Calculated properties

Ga3BP4 (R3m, no. 160) by DFT (r2SCAN) → volume 18 Å³ per atom